Calculated properties

| Compound | Symmetry | Functional | Result |
|---|---|---|---|
| ordered Mg0.4Zn0.6S | Cm, No. 8 | DFT-PBEsol | length of lattice vector a 6.691 Å; lattice constant b 3.863 Å; unit cell dimension c 16.02 Å |
| TaSiC2 | P3m1, No. 156 | DFT-PBE | length of lattice vector a 3.219 Å; unit cell dimension c 16.66 Å |